First-principles data

Within HSE06, SnPbGe4Si10 (space group Amm2) is found to have a calculated E_gap of 0.97 eV.

A thin film exposing the (11-20) face of La2Al2Se (thickness ≈ 9 Å, indices referred to the ordered cell) was studied in r2SCAN, where its N(E) within ~0.2 eV of E_F equals 0.601 states/eV per atom.

Within PBEsol, CaBiO3 (space group R-3) is found to have a bulk modulus K of 111 GPa.

Within HSE06+D3(BJ), a freestanding sheet of TaWMoSe6 (space group Cm) (2L) is found to have a N(E) within ~0.2 eV of E_F of 0.329 states/eV per atom.